DFT results

ReZnO3 (R32) by r²SCAN -> formation energy -1.48 eV per atom
ordered Cd0.25Zn0.75Se (C2) by r2SCAN+rVV10 -> formation energy -0.80 eV per atom
AcPb3 (Cmcm) by r²SCAN -> formation energy -0.44 eV per atom
Bi6Ba5O18 (C2/m) by r²SCAN -> formation energy -1.83 eV per atom
Nb5SiSb2 (I4/mcm) by r2SCAN+rVV10 -> formation energy -0.48 eV per atom
Ir2Rh4Pt3Ni3O18 (P3) by r2SCAN+U -> formation energy -0.89 eV per atom
Sb2O3 (Iba2) by LDA -> formation energy -1.53 eV per atom [measured: Sb4O6 (phase not stated): formation enthalpy = -1441 kJ/mol (298.15 K)]
Sc6OsTe2 (P-62m) by r2SCAN+rVV10 -> formation energy -0.79 eV per atom
TaC (P63/mmc) by r²SCAN -> formation energy -0.66 eV per atom [measured: TaC (Fm-3m): formation enthalpy = -34.1 kcal/mol (298.15 K)]
BeCd2HgTe4 (Pmn2_1) by r2SCAN+rVV10 -> formation energy -0.40 eV per atom
ReTi2Si6 (C222) by r²SCAN -> formation energy -0.47 eV per atom
ZrCuZn2 (Fm-3m) by r²SCAN -> formation energy -0.19 eV per atom
TiMnO4 (I4_1md) by r2SCAN+U -> formation energy -2.55 eV per atom
Ga2Cd2TlKRb4Se8 (P1) by HSE06 -> formation energy -1.04 eV per atom
cubic pyrochlore Ta2Ca2O7 by HSE06 -> formation energy -3.14 eV per atom
SrK6I8 (Fm-3m) by r²SCAN -> formation energy -1.76 eV per atom
Bi3Na4 (Pmmm) by vdW-DF3-opt2 -> formation energy -0.33 eV per atom
LiBaSb (P63/mmc) by r2SCAN+rVV10 -> formation energy -1.15 eV per atom
Zn2Cu2Ca3Sb4 (P-3m1) by r²SCAN -> formation energy -0.69 eV per atom
TaMgN2 (I4_1/amd) by r²SCAN -> formation energy -1.29 eV per atom
TbNd2Na2Te2Se3 (R3m) by r²SCAN -> formation energy -1.83 eV per atom
GaKTe2 (C2/c) by vdW-DF-cx -> formation energy -0.67 eV per atom
(SF3)(BF4) (P213) by HSE06+D3 -> formation energy -2.30 eV per atom [measured: (SF3)(BF4) (phase not stated): formation enthalpy = -2025 kJ/mol (298 K)]
NiMgO2 (R-3m) by r2SCANh -> formation energy -2.24 eV per atom
Mo3CsTe3 (P6_3/m) by r²SCAN -> formation energy -0.62 eV per atom
Al6ZnSi2 (C2/m) by r2SCAN+rVV10 -> formation energy 0.15 eV per atom
Sb2O2ClF (P-1) by r2SCAN+rVV10 -> formation energy -1.62 eV per atom
Be2Si2C3 (P4_2/nmc) by r²SCAN -> formation energy -0.16 eV per atom
Zn4Sn3O10 (P-421m) by r²SCAN -> formation energy -1.68 eV per atom
NbTaCaO6 (P3) by r2SCANh -> formation energy -3.18 eV per atom
MgGa2GeN4 (Pmn21) by HSE06 -> formation energy -0.59 eV per atom
K5O2Br3 (Pcca) by r2SCAN+rVV10 -> formation energy -1.66 eV per atom